First-principles data

## Fm-3m VH2(111) on Ima2 Ca2Al2O5(010)
r2SCAN+rVV10 results
remark: this method failed a lab check: work of separation
work of separation: 1.11 J/m²

## YSi on InAs(110)
r²SCAN results
interface energy: -0.418 J/m²

## Cmcm ZrTe5(010)/Fddd TiSi2(111)
r2SCAN+rVV10 results
work of separation: 0.355 J/m²
shortest distance across: 2.50 Å
contact potential: -0.148 eV

## R-3m Al4C3(0001)/P6_3/mmc MoSe2(0001) interface
r2SCAN+rVV10 with HSE06 band edges results
valence offset (film less substrate): 0.608 eV
conduction offset (film less substrate): 1.35 eV

## Fm-3m SnTe(100)/P-4m2 AlInAs2(100) [zincblende (110)]
r2SCAN+rVV10 results
work of separation: 0.543 J/m²
shortest distance across: 2.64 Å
interface dipole: -0.487 eV

## PtTe/1L phosphorene junction
r2SCAN+rVV10 with HSE06 band edges results
remark: this method failed a lab check: a barrier's change between two contacts, against spectra
electron barrier: 0.874 eV
hole barrier: 0.643 eV

## ZrO2 with an Al3Ni overlayer
r²SCAN results
remark: a learned potential made the glass; this method failed a lab check: effective work function on HfO₂
effective work function: 3.65 eV

## Fd-3m C(111)/P6_3/mmc Na3P(0001)
r2SCAN+rVV10 results
shortest distance across: 1.90 Å

## CuAl3P2Se2 in P-4m2
r²SCAN results
shear modulus: 40 GPa
Young's modulus: 103 GPa

## Fm-3m Al(110)/P2_13 ZrOS(110)
r2SCAN+rVV10 results
remark: this method failed a lab check: work of separation
work of separation: 0.994 J/m²

## HfSSe on WTe2
r2SCAN+rVV10 with HSE06 band edges results
remark: unreliable, as it has next to no gap
electron barrier from the lower sheet into the upper: -1.10 eV

## C2/m SrBi2O4(100)/Pn-3m Cu2O(110) interface
r2SCAN+rVV10 with HSE06 band edges results
valence offset (film less substrate): -1.77 eV
conduction offset (film less substrate): -0.185 eV

## Fm-3m Al(110)/Fm-3m CsF(110) stack, coincidence cell 4
r2SCAN+rVV10 with HSE06 band edges results
remark: this method failed a lab check: a barrier's change between two metals on one substrate
electron barrier: 1.21 eV
hole barrier: 6.14 eV

## Cu(100)/1L BiOCl junction
r2SCAN+rVV10 results
unrelaxed work of separation: 0.458 J/m²
spacing: 2.52 Å
work function of the contact: 4.59 eV
change of vacuum level on adding the sheet: -0.284 eV

## P6_3/mmc PtSn(10-10)/Fm-3m Ca(100)
r2SCAN+rVV10 results
work of separation: 2.11 J/m²
shortest distance across: 2.92 Å
contact potential: 1.66 eV

## Fm-3m Rh(100)/I4_1/amd TiO2(112)
r2SCAN+rVV10 results
remark: this method failed a lab check: work of separation
work of separation: 1.54 J/m²

## Fmmm Rb2P3(111)/F-43m SiC(110) interface
r2SCAN+rVV10 with HSE06 band edges results
valence offset (film less substrate): 1.65 eV
conduction offset (film less substrate): 0.780 eV

## P-3m1 PtSe2(0001)/R-3m Sb2Te3(0001)
r2SCAN+rVV10 results
shortest distance across: 3.51 Å
interface dipole: 0.242 eV

## P42/nmc HfO2(101) on P-3m1 Mg3Nb6O11(10-10)
r2SCAN+rVV10 with HSE06 band edges results
valence offset (film less substrate): -3.73 eV
conduction offset (film less substrate): 1.40 eV

## P6_3/mmc Mg(0001)/Fd-3m LaMg2(111)
r2SCAN+rVV10 results
work of separation: 1.53 J/m²
shortest distance across: 3.08 Å
contact potential: 0.766 eV

## Pca2_1 HfO2(110)/Fm-3m Cs2PbCl6(110) interface
r2SCAN+rVV10 with HSE06 band edges results
valence offset (film less substrate): 0.383 eV
conduction offset (film less substrate): 4.00 eV

## Pnma Ni2Ge(001)/Fm-3m BaO(100)
r2SCAN+rVV10 results
shortest distance across: 1.89 Å
interface dipole: 3.10 eV

## R-3m NaHF2(01-12)/P4_2/mnm SnO2(110) interface, coincidence cell 3
r2SCAN+rVV10 with HSE06 band edges results
valence offset (film less substrate): -1.87 eV
conduction offset (film less substrate): 4.69 eV

## Im-3m Na(100)/Im-3m W(100), coincidence cell 3
r2SCAN+rVV10 results
work of separation: 1.39 J/m²
shortest distance across: 3.14 Å
contact potential: -1.72 eV